DFT results

Calculations on a Pb substitutional on In (site 2 of 2) in Y$_{2}$ScIn$_{3}$Se$_{6}$ (C2/m) (1-in-12 replacement) with MS1 (remark: doubtful: it includes the strain energy of another functional's geometry) yield a substitution energy of 1.02 eV.